a free-standing (010) film of 2 cation layers cut from polar orthorhombic (Pca21) HfO2, polar axis c, with 2 H2O taken up on each face per 26 Å² cell | one-shot HSE06 on r2SCAN+rVV10 orbitals and geometries (remark: not checked against measurements) | energy relative to the bulk monoclinic (P21/c) phase and free H2O at 0 K 27.2 meV per cation